{"formula": "O vacancy in the vicinity of the a-InGaZnO4/a-SiO2 interface (model no. 2)", "case": "at a depth of 1.7 Å in amorphous SiO2 from interface 1, 2-fold coordinated by Si", "xc": "r²SCAN", "remark": "one site in one model; a nearby site is lower; a lower state of another sort isn't counted; includes a wider rearrangement of the stack; not converged with the cell's size; the same calculation in HSE06 missed its lab check", "effective correlation energy U_eff at charge state +1 [eV]": -0.61}
{"formula": "molecule of O2 occupying an interstice in an amorphous oxide of In and Ga in the atomic ratio 2:1", "case": "site bordering a void, molecular O2 with S = 1 for q = 0, O–In bond length 2.62 Å, other O without metal bonds", "xc": "HSE", "remark": "a learned potential made the glass; not checked against measurements, and a related check on crystals missed; one site in one model", "effective electron–electron correlation energy U [eV]": 0.33}